Simulation summary

[DFT (r2SCAN)] BaAg2VSeS3 (space group No. 1): net moment = 0.13 μB/atom
[DFT (r2SCAN)] Ta2VC2 (space group R-3m), (11-20) surface, 6.1 Å film: work function = 3.58 eV
[DFT (LDA)] MgSc3S (space group No. 221): bulk modulus = 78 GPa
[DFT (r2SCAN)] GdRu4Sn6 (space group I-42m), Sb substituting for Sn (site 1 of 2), 8.33% Sb: density of states within about 0.4 eV of the Fermi level = 0.460 states/eV per atom, spin polarisation near the Fermi level = -1.57 %, net spin moment of the cell = 14.19 μB, largest spin moment on one atom = 6.819 μB
[PET-MAD-S 1.6 (machine-learned potential)] PbCdSn2Se2S2 (space group C2/m): bulk modulus = 49 GPa
[hybrid DFT (HSE06)] Ru2Ni2Cu3 (space group R3m), (11-20) surface, 6.4 Å film (remark: doubtful): work function = 4.34 eV
[optB88-vdW] TiGa3O6 (space group R3): density of states within about 0.4 eV of the Fermi level = 0.339 states/eV per atom, spin polarisation near the Fermi level = 91.73 %, largest spin moment on one atom = 0.806 μB
[DFT-PBEsol] MgPt2Si2 (space group C2/m), (010) surface, 10.3 Å film: work function = 4.47 eV